First-principles data

TaNbO<sub>5</sub> (space group C2, monoclinic), neutral O vacancy (site 1 of 6), 28 atoms per supercell by mBJ => computed widest gap near the Fermi level 2.560 eV, computed gap between filled and empty levels 0.909 eV
TaRh2 (space group Cmcm), (001) surface, 3.9 Å film by HISS => work function 4.66 eV
Y7Rh3 (space group P63mc) by HSE06 hybrid DFT => density of states within about 0.4 eV of the Fermi level 0.848 states/eV per atom
Au<sub>2</sub>CuSn<sub>4</sub> (space group C2/m, monoclinic), (1 1 0) slab, d<sub>slab</sub> = 3.9 Å by DFT (PBEsol) => computed band gap 0.00 eV
Ti<sub>6</sub>Al<sub>2</sub>O (space group P-3m1, trigonal), (0001) slab, d<sub>slab</sub> = 9.3 Å by DFT (PBEsol) => work function 4.50 eV
Mn<sub>7</sub>PdN<sub>2</sub> (space group P4/mmm, tetragonal) by DFT (PBEsol) (remark: doubtful) => lattice constant a 3.697 Å, lattice constant c 7.675 Å
rutile TiO2 (space group P42/mnm), Br substituting for O, 3.12% Br by r2SCAN meta-GGA => net spin moment of the cell 0.988 μB, largest spin moment on one atom 0.129 μB
BaTl2Cr2O8 (space group R-3m), neutral Tl-on-Cr antisite, 26-atom cell by r2SCAN meta-GGA (remark: doubtful) => net spin moment of the cell 1 μB, largest spin moment on one atom 0.290 μB
Sn3GeSi9C (space group Cm) by r2SCAN meta-GGA => mean distance from Ge to its 4 nearest neighbours 2.540 Å, mean distance from Sn to its 4 nearest neighbours 2.572 Å
Ta<sub>2</sub>Fe<sub>3</sub>Co (space group P6<sub>3</sub>/mmc, hexagonal), (10-10) slab, d<sub>slab</sub> = 4.1 Å by DFT (PBEsol) => work function 4.40 eV
ZrRhIn (space group Amm2, orthorhombic) by r2SCAN meta-GGA => volume 18.7 Å³/atom
RhNiAl<sub>2</sub> (space group P4/mmm, tetragonal) by HSE06 hybrid DFT (remark: doubtful: the average over energy may be far from the value at the Fermi level itself, and can even change the other way) => density of states within about 0.4 eV of the Fermi level 0.373 states/eV per atom
SrSn<sub>2</sub>Te<sub>3</sub> (space group P-3m1, trigonal), (11-20) slab, d<sub>slab</sub> = 11.3 Å by revTPSS => ionization potential 4.05 eV
ZrTi<sub>2</sub>Nb<sub>2</sub>N<sub>5</sub> (space group I4mm, tetragonal), (1 1 0) slab, d<sub>slab</sub> = 6.5 Å by DFT (PBEsol) => work function 2.96 eV
GeScGaTe4 (space group I-4) by HSE06 hybrid DFT => electron effective mass 0.63 m_e
Ca<sub>5</sub>InGa<sub>2</sub> (space group Fmmm, orthorhombic) by r2SCAN meta-GGA => density of states within about 0.4 eV of the Fermi level 0.712 states/eV per atom
WMoVSe<sub>6</sub> (space group Cm, monoclinic), 2D sheet, layer count 2 by r2SCAN+D3(BJ) => electron affinity 5.22 eV
Ti2CoCu (space group P4mm), neutral Ti vacancy (site 3 of 6), 48-atom cell by r2SCAN meta-GGA => density of states within about 0.4 eV of the Fermi level 0.718 states/eV per atom, spin polarisation near the Fermi level -18.42 %, net spin moment of the cell 18.73 μB, largest spin moment on one atom 1.831 μB
CuBiO<sub>2</sub> (space group C2/m, monoclinic) by r2SCAN meta-GGA => computed band gap 1.15 eV
Mo3Ni2N (space group P4132) by BEEF-vdW (remark: doubtful: the average over energy may be far from the value at the Fermi level itself, and can even change the other way) => density of states within about 0.4 eV of the Fermi level 0.649 states/eV per atom
Cu<sub>6</sub>InSi (space group Pmm2, orthorhombic), neutral Cu vacancy (site 1 of 4), 32-atom cell, chemical potentials of the pure elements by r2SCAN meta-GGA => formation energy 0.71 eV
Mn<sub>2</sub>CoGa (space group F-43m, cubic), Cu replacing Co, substituted fraction x = 1/8 by r2SCAN+rVV10 => substitution energy 0.28 eV
oP10-iron tetraboride, Ni replacing Fe, substituted fraction x = 1/8 by MS-B86bl => density of states within about 0.4 eV of the Fermi level 0.311 states/eV per atom
CuZr<sub>2</sub>Sb<sub>3</sub> (space group P-4m2, tetragonal), As replacing Sb (8-fold site), substituted fraction x = 1/12 by DFT (PBEsol) => substitution energy -0.17 eV